Calculated properties

compound	space group	system	theory	result
AgAu₃Mg₂Y₂	I4mm, no. 107	-	PET-MAD-S 1.6 (machine-learned potential)	lowest zone-center optical phonon frequency (negative if imaginary) 29.00 1/cm
ordered Mg₀.₆Cd₀.₄O	I4/mmm, no. 139	-	GGA-PBEsol	lowest zone-center optical phonon frequency (negative if imaginary) 76.14 1/cm; mean phonon thermal conductivity κ_ph at a temperature of 300 K 5.942 W/m-K; lattice thermal conductivity perpendicular to the c axis at 300 K 6.974 W/m-K; κ_l,avg (300 K, no isotope scattering) 6.015 W/m-K
CaGaPt₂Ti	I4̄m2, no. 119	-	r²SCAN	lowest zone-center optical phonon frequency (negative if imaginary) 95.08 1/cm
SiBr3	R-3	at 4 GPa	HSE06+D3	lowest zone-center optical phonon frequency (negative if imaginary) 40.33 1/cm
La2Pd3Ge	R-3m	-	r²SCAN	lowest zone-center optical phonon frequency (negative if imaginary) 74.39 1/cm
AuCs₂CuO₄	Amm2, no. 38	-	HSE	lowest zone-center optical phonon frequency (negative if imaginary) 41.68 1/cm
AtS	P1̄, no. 2	-	PET-MAD-S 1.6+D3(BJ) (machine-learned potential)	lowest zone-center optical phonon frequency (negative if imaginary) 52.70 1/cm
ordered Mg₀.₇₅Cd₀.₂₅Se	P4̄m2, no. 115	-	PBEsol+SOC	lowest zone-center optical phonon frequency (negative if imaginary) 44.31 1/cm
L12 MnPt₃	Pm3̄m, no. 221	biaxial ε_∥ = -1.6%, (110) plane	GGA-PBEsol	lowest zone-center optical phonon frequency (negative if imaginary) 121.7 1/cm
BiGaTe₂	R3̄m, no. 166	-	GGA-PBEsol	lowest zone-center optical phonon frequency (negative if imaginary) 45.83 1/cm; optical reflectance for 589 nm light 76.71 %; n(589 nm) 3.251; Im(ñ) at 589 nm 6.145; n(193 nm) 1.475; Im(ñ) at 193 nm 2.107
ordered In₀.₂₅Ga₀.₇₅N	Pmm2, no. 25	-	r²SCAN	lowest zone-center optical phonon frequency (negative if imaginary) 113.5 1/cm
Fe₃O₅Sr₂	Cmmm, no. 65	lattice fixed to that of Sr₂Cu₃O₅	r²SCAN	lowest zone-center optical phonon frequency (negative if imaginary) 48.85 1/cm
Au₂Ca₄PSb	P2/m, no. 10	-	GGA-PBEsol	lowest zone-center optical phonon frequency (negative if imaginary) 35.01 1/cm
Al₄CuIr₂Pt	C222, no. 21	-	GGA-PBEsol	lowest zone-center optical phonon frequency (negative if imaginary) 82.74 1/cm; electron-phonon interaction constant lambda 0.229; electronic mean free path at T = 300 K 11.84 nm
1T-palladium diselenide	P3̄m1, no. 164	pressure: 15 GPa	r²SCAN	lowest zone-center optical phonon frequency (negative if imaginary) 112.2 1/cm
Zr2TaNbO8F2	P2	+1.5% biaxial strain in the (001) plane	GGA-PBEsol	lowest zone-center optical phonon frequency (negative if imaginary) 98.36 1/cm